Computed values

formula	space group	case	theory	remark	result
PtCuGa4	P4/mmm	-	HSE06	-	density of states within about 0.2 eV of the Fermi level 0.276 states/eV per atom
MgTiCuIn	-	(110) film, about 11 Å thick, with Ga for the outermost In	HSE06	doubtful	work function 3.87 eV
monoclinic PdPtSe2Te2(0 1 0) surface	P2_1/c	9.8 Å thick film	TASK	-	work function 4.80 eV
orthorhombic Ca2O4Pt	Pbam	neutral Pt on the Ca site (Pt_Ca), 28-atom supercell	r2SCAN+D3(BJ)	-	calculated widest gap near the Fermi level 1.028 eV; calculated gap between filled and empty levels 1.028 eV
monoclinic AuFePd3	C2/c	neutral Pd vacancy defect (Vac_Pd) (next to 3 Au, 2 Fe and 7 Pd), vs. pure elements, 30 atoms/cell	PET-OMat-S (machine-learned potential)	-	defect formation energy 1.32 eV
cubic Cu7Ir	Fm-3m	-	r2SCAN+SOC	-	density of states within about 0.4 eV of the Fermi level 0.476 states/eV per atom
tetragonal In3Pt12Ti	P4/mmm	-	OFR2	-	density of states within about 0.4 eV of the Fermi level 0.590 states/eV per atom
tetragonal CHf2N2Nb	I4mm	-	r2SCAN-L	doubtful: it includes the strain energy of another functional's geometry	energy of formation -1.42 eV per atom
tetragonal CrN5Nb4(0 0 1) surface	I4/m	8.6 Å thick film	r2SCAN+rVV10	-	calculated band gap 0.00 eV
tetragonal AsNi5Si	P4/mmm	Ga at the As position (Ga_As), sublattice concentration 1/4	r2SCAN	-	lattice constant a 3.578 Å; lattice constant c 6.320 Å; mean distance from the doped site to its 8 nearest neighbours 2.368 Å; change in volume per atom -0.100 %
rhombohedral Ca3PtZn8	R-3m	neutral Ca vacancy defect (Vac_Ca) (20-fold site), vs. pure elements, 48 atoms/cell	r2SCAN	-	defect formation energy 2.26 eV
cubic stannic sulfide (SnS2)	Fd-3m	Mg at the Sn position (Mg_Sn), doped with 6.25% magnesium	PBEsol	doubtful: the moment doesn't fit the electron count, so bands are partly filled on this k-mesh	net spin moment of the cell 1.749 μB; largest spin moment on one atom 0.157 μB
monoclinic Au5In(1 1 0) surface	P2/m	11.4 Å thick film	r2SCAN+D3(BJ)+SOC	doubtful: the cells may differ in a second way, such as a distortion that only some of them made, so their differences needn't come from the stated change	work function 4.74 eV
tetragonal AuCa2Cu3Ge4	P-4m2	-	PBEsol	-	density of states within about 0.4 eV of the Fermi level 0.373 states/eV per atom
L12 Cu3Pt(1 1 1) surface	-	8.5 Å thick film	MEAM (force field)	-	surface energy 1.37 J/m²
Y2Pd3Pt3Si	P1	-	AM05	doubtful: it includes the strain energy of another functional's geometry	energy of formation -0.99 eV per atom
tetragonal AsAu3Ba2Sn4	P-4m2	neutral Au on the Sn site (Au_Sn) (site 1 of 3), vs. pure elements, 30 atoms/cell	SG4	doubtful: it includes the strain energy of another functional's geometry	defect formation energy 0.99 eV
In2TeSe	P63mc	-	GW (G0W0@r2SCAN)	-	calculated band gap 1.09 eV
Zr4NiSn	P4/mcc	neutral Ni vacancy, 24-atom cell, from the pure elements	HSE06	doubtful: it includes the strain energy of another functional's geometry	defect formation energy 2.05 eV
trigonal BaCa2MgO8Sn2	P-3	-	r2SCAN	-	volume 14.6 Å³ per atom
hexagonal MoNi7	P-6m2	neutral Mo on the Ni site (Mo_Ni) (site 3 of 3), 24-atom supercell	r2SCAN	-	mean outward shift of the defect site's first shell of neighbours 0.031 Å; largest shift of a host atom 0.061 Å
Sb5Se5S2	C2/m	(100) surface, 13.1 Å film	HSE06	-	calculated band gap 0.00 eV
rhombohedral Co2Ni2Pt(10-11) surface	R-3m	8.9 Å thick film	LDA	-	net moment 1.04 μB per atom
AlGeO3	P-31m	(10-10) surface, 12.6 Å film	MS-PBEl	-	electron affinity 3.01 eV